crystal; space group; system; functional; remark; result; measured
Mg3Ho7Fe2; Cm; -; PBE; -; "length of lattice vector a 16.36 Å; b lattice parameter 9.544 Å; c 9.470 Å; lattice parameter β (conventional cell) 125.3 deg"; -
Ag₆InSn; P4/mmm; +1.5% biaxial strain in the (001) plane; LDA; -; atomic volume 17.4 Å3/atom; -
3C-carborundum; -; +3.6% shear strain between [001] and [110]; GW (G0W0 from PBE); -; theoretical smallest valence-to-conduction band gap at the same k-point 5.328 eV; unstrained SiC (3C, F-43m): smallest direct gap 6.0 eV (298 K)
PbBeS₂; R3̄m; -; PBE; -; ΔH_f -0.37 eV atom⁻¹; -
cubic perovskite lanthanum cobalt oxide; -; at 3 GPa; PBE; -; "N(E) within ~0.2 eV of E_F 0.758 states/eV per atom; spin polarisation near the Fermi level -76.92 %; maximum local spin moment 1.159 Bohr magnetons"; -
RuCoPdNi; Pmmm; on the lattice of FeCoPdNi; PBE; doubtful; net spin moment 0.88 μB per atom; -
GeSi4C5; I-4; -; PBEsol; -; "harmonic mean of the directional hole effective masses 0.468 m_e; Voigt–Reuss–Hill shear modulus 179.0 GPa; VRH-averaged elastic modulus E 420.1 GPa; elastic stiffness constant C11 416.6 GPa; elastic stiffness constant C12 93.53 GPa"; -
V₃Hf₂Ta₃C₈; Pm; +2% biaxial strain in the (100) plane; PBE; -; "N(E) within ~0.4 eV of E_F 0.479 states/eV per atom; mean biaxial stress (tension positive) 11.46 GPa"; -